Computed values

V2Co2Au in P4/mbm, (100) surface, 13.6 Å film by DFT-r2SCAN => theoretical band gap 0.00 eV
tetragonal Co3Ni(100) surface in I4/mmm, thickness t = 7.0 Å by DFT-PBEsol => density of states within about 0.2 eV of the Fermi level 1.143 states/eV per atom, spin polarisation near the Fermi level -73.82 %, largest spin moment on one atom 1.893 μB
Y3Sc2GaN6 in Cm, neutral Ga-on-Sc antisite (site 1 of 2), 36-atom cell by DFT-HSE06 => theoretical widest gap near the Fermi level 1.898 eV, theoretical gap between filled and empty levels 1.898 eV
rhombohedral Mg8Ag6Sn(10-11) surface in R-3, thickness t = 12.8 Å by DFT-PBEsol => density of states within about 0.2 eV of the Fermi level 0.409 states/eV per atom
rhombohedral Cu2MoBr6 in R-3 by HSE03 => largest spin moment on one atom 1.780 μB
monoclinic Rb2Te5 in C2/m by GW (G₀W₀@r²SCAN) => theoretical smallest direct gap 1.516 eV
monoclinic Pd2GaS3 in Cm by DFT-PBEsol => energy of formation -0.45 eV per atom
anticotunnite Li2O(001) surface, thickness t = 5.8 Å by rev-vdW-DF2 => electron affinity 1.55 eV
CsUCuS3 in Cmcm by DFT-r2SCAN => density of states within about 0.4 eV of the Fermi level 0.322 states/eV per atom, spin polarisation near the Fermi level 99.99 %, largest spin moment on one atom 1.935 μB
triclinic TiNb5C2N4 in P1, substitutional B on the C site (next to 6 Nb), 1-in-8 replacement by DFT-r2SCAN => substitution energy 0.21 eV
V5Ru6Si in Cmmm, neutral V vacancy (next to 8 Ru and 6 V), 36-atom cell by HISS => density of states within about 0.4 eV of the Fermi level 0.501 states/eV per atom
HfGe5N8 in R-3m, neutral H interstitial, 28-atom cell, from the pure elements by PET-MAD-S 1.6 (machine-learned potential) => defect formation energy 0.39 eV